ordered CuTe$_{0.5}$Se$_{0.5}$ in P3m1, selenium-site chlorine ($\mathrm{Cl_{Se}}$) (site 3 of 3), 11.1% Cl substitution by DFT-LDA => lattice constant a 3.937 Å, lattice constant c 18.15 Å, mean distance from the doped site to its 4 nearest neighbours 2.529 Å, change in volume per atom 0.464 %